Calculated properties

Formula & Space group & System & Functional & Remark & Result \\
\hline
zinc-blende InAs & F-43m, No. 216 & ε$_{biax}$ = -2% in the (001) plane & SevenNet-l3i5+D3(BJ) (machine-learned potential) & - & frequency of the lowest Γ-point optical mode (negative values denote imaginary frequencies) 205.0 cm-1 \\
ZnPbO$_{2}$ & P4mm, No. 99 & +1% [100] uniaxial strain & HSE06@PBE & - & computed lowest direct band-gap energy E$_{dir}$ 3.058 eV \\
CrTiCN & P4/mmm, No. 123 & - & LAK & doubtful: it includes the strain energy of another functional's geometry & heat of formation -0.77 eV/atom \\
BaPbF$_{4}$ & R-3m, No. 166 & at the lattice parameters of SrPbF$_{4}$ & PBE0@PBE & - & computed lowest direct band-gap energy E$_{dir}$ 6.966 eV \\
NiAg & R-3m, No. 166 & +1% [0001] uniaxial strain & WC & doubtful & density of states within about 0.2 eV of the Fermi energy 1.023 states/eV per atom \\
Ga$_{5}$Al$_{3}$Se$_{6}$S$_{2}$ & P3m1, No. 156 & - & PBE+D3(BJ) & - & electron band mass 0.61 m_0 \\
SnGeS$_{3}$Se & Ima2, No. 46 & ε$_{biax}$ = -1.5% in the (001) plane & DFT-PBE & - & atomic volume 23.0 Å^3/atom \\
In5AlP6 & P-4m2 & -2.4% uniaxial strain along [001] & DFT-PBE & - & computed energy band gap 0.85 eV \\
CoPb3S4 & Cmmm & - & DFT-PBE & not the ground state & magnetic moment 0.35 Bohr magnetons per atom \\
In3P2As & P-3m1 & - & WC & - & density of states within about 0.2 eV of the Fermi energy 0.487 states/eV per atom \\
Al$_{4}$PAs$_{2}$Sb & Pm, No. 6 & +0.8% [001] uniaxial strain & DFT (LDA) & - & computed lowest direct band-gap energy E$_{dir}$ 0.761 eV \\
HfTi$_{3}$Si$_{4}$ & Pmmm, No. 47 & ε$_{biax}$ = +1% in the (010) plane & DFT-PBEsol & - & a-axis lattice constant 3.697 Å; lattice parameter b 4.207 Å; unit cell dimension c 7.684 Å; calculated density 6.035 g/cm³; mean nearest-neighbour distance 2.647 Å; d$_{min}$(Hf–first shell) 2.713 Å \\
AlBN$_{2}$ & Pmc2$_{1}$, No. 26 & +3% [100] uniaxial strain & HSE06@PBE & - & computed energy band gap 5.79 eV \\
Rb4YCoO5 & Cmcm & - & DFT-r2SCAN & - & magnetic moment 0.00 Bohr magnetons per atom \\
La$_{3}$AgSiS$_{7}$ & P6$_{3}$, No. 173 & - & PBE+D3(BJ) & - & direction-averaged hole mass m$_{h}$ (harmonic mean) 1.183 m_0 \\
MnFe$_{2}$Ni$_{3}$ & P2/m, No. 10 & -2.25% (001) biaxial strain, out-of-plane dimension fixed & DFT (LDA) & - & magnetic moment 1.16 Bohr magnetons per atom \\
Ti8Si5Ge3 & Pm & +3% uniaxial strain along [010] & DFT-PBE & - & density of states within about 0.4 eV of the Fermi energy 0.696 states/eV per atom; E(ε) − E(0) 3.788 meV/atom; longitudinal stress in uniaxial tension (+) or compression (−) 2.631 GPa \\
ZrRe$_{2}$O$_{8}$ & P-3m1, No. 164 & at the lattice parameters of ZrMo$_{2}$O$_{8}$ & PBE+D3(BJ) & - & density of states within about 0.4 eV of the Fermi energy 0.415 states/eV per atom \\
Pb$_{3}$ZrTi$_{2}$O$_{9}$ & Pmm2, No. 25 & ε$_{biax}$ = +3% in the (010) plane & DFT (LDA) & - & atomic volume 13.4 Å^3/atom \\
Hf$_{3}$GeO$_{8}$ & P-4m2, No. 115 & - & HSE06@PBE & - & computed lowest direct band-gap energy E$_{dir}$ 2.548 eV \\
Sn$_{3}$Si$_{7}$ & R3m, No. 160 & - & PET-MAD-S 1.6 (machine-learned potential) & - & atomic volume 24.3 Å^3/atom \\
Na2BiSbO6 & R3 & -0.5% biaxial strain in the (0001) plane & DFT-PBE & - & atomic volume 14.3 Å^3/atom \\
Cd$_{3}$PAs & P-6m2, No. 187 & - & PET-OMAD-S (machine-learned potential) & - & atomic volume 25.0 Å^3/atom \\
Li16TaNbP8O & R3 & +1.5% biaxial strain in the (0001) plane & DFT-PBEsol & - & electron band mass 0.64 m_0 \\